Calculated properties

* O vacancy in the vicinity of the a-Al$_2$O$_3$/a-ZrO$_2$ interface, d = 0.1 Å from interface 1 into a-Al$_2$O$_3$, first shell 2 Al / 1 Zr: HISS (remark: one site in one model; a metastable level in HSE06; the same calculation in HSE06 missed its lab check) transition level above valence band of amorphous ZrO2 (+1/0) 4.16 eV